According to SCAN, InScAl2N4 (space group I-4m2) has an electron effective mass m* of 0.53 mₑ. According to DFT-LDA, Ga2F3 (space group C2/m) (at 16 GPa) has an electron effective mass m* of 0.48 mₑ. According to GGA-PBEsol, Cd3Zn3S2Se4 (space group Pm) (+1.6% biaxial strain in the (001) plane) has an electron effective mass m* of 0.08 mₑ. According to HSEsol, ZnSnO3 (space group R32) has an electron effective mass m* of 0.24 mₑ.